Calculated properties

| formula | method | result |
|---|---|---|
| a (11-24) grain boundary in Ru with C in hole 2 | HSE06 (on a learned potential's structure, coarse mesh) | mean segregation energy ΔE_seg per point defect -1.32 eV |
| Mo Σ9(114) GB with interstitial O at site 2 | DFT-r2SCAN | mean segregation energy ΔE_seg per point defect -1.89 eV; specific grain-boundary energy 0.67 J/m^2; grain boundary excess volume 0.488 Å; specific GB resistivity γ 0.964 fΩ m² |
| Ir Σ5(210) grain boundary with Si at interstitial site 1 | r2SCAN (on a learned potential's structure, grain ang: 15, mesh ang: 48, relaxed ang: 10) | mean segregation energy ΔE_seg per point defect -1.54 eV |
| Σ5(310) grain boundary in Cu (structure 2) with O at interstitial site 2 | r2SCAN (on a learned potential's structure, mesh ang: 32) | mean segregation energy ΔE_seg per point defect -0.48 eV |